First-principles data

SrPd4Al8 [#139] | revTPSS | volumetric mass density 5.68 g cm⁻³ | N(EF) 0.26 per eV per atom
La2InN [#63] | DFT-HSE06 (remark: without scattering by electrons; metallic, and in good metals electrons carry most of the heat; the lattice part leaves out scattering by electrons, so may be too high) | κ_lat (a axis, 300 K, HSE06 BTE) 2.90 W/(m K) | κph,b (300 K, HSE06 BTE) 1.71 W/(m K) | HSE06 lattice thermal conductivity κ_lat in the c direction at 300 K from the phonon Boltzmann equation 3.93 W/(m K) | HSE06-BTE average κ_lat at 300 K with no isotope scattering 2.85 W/(m K) | largest principal value of the lattice thermal conductivity tensor at 300 K (HSE06, phonon BTE) 3.93 W/(m K)
Sr2CdSbP [#36], carriers: holes | DFT-HSE06 | smallest eigenvalue of the HSE06 hole effective mass tensor 0.22 m_e | largest principal hole effective mass (HSE06) 1.52 m_e | assured HSE06 hole DOS effective mass 0.60 m_e | hole Fermi surface complexity factor (HSE06) 1.4 | assured hole Fermi surface complexity factor (HSE06) 1.4 | minimum same-k energy spacing between the topmost valence band and the next near the valence band maximum in HSE06 0.17 eV
(1 3 1) Nd3AlSe6 surface [#36] | r²SCAN+rVV10 | E_surf 0.73 J/m^2